First-principles data

- gas-phase dissociative electron attachment e⁻ + PEt3 → PEt2⁻ + C2H5: PBE0-D3(BJ)//ωB97X-D3(BJ) (remark: not checked against measurements) thermochemical threshold at 0 K 2.23 eV
- gas-phase dissociative ionization e⁻ + Rh(C5Me5)(C2H4) → Rh(C5Me5) + C2H4⁺ + 2 e⁻: ωB97M-V//ωB97X-D3(BJ) (remark: not checked against measurements) thermochemical threshold at 0 K 12.15 eV